Q: What does GGA-PBEsol give for CoNiSn2 [P-3m1]?
A: The single-crystal elastic constant C13 is 99.82 GPa, the single-crystal elastic constant C33 is 216.3 GPa, the single-crystal elastic constant C44 is 94.77 GPa, the orientationally averaged unscreened plasma frequency is 5.975 eV, the ω_p (basal plane) is 6.605 eV and the bare c-axis plasma frequency ω_p,c is 4.453 eV.

Task: estimate the GGA-PBEsol result for ordered GaP₀.₂As₀.₂Sb₀.₆ [Imm2] (on the lattice of Al5PAsSb3).
Answer: theoretical E_gap 0.00 eV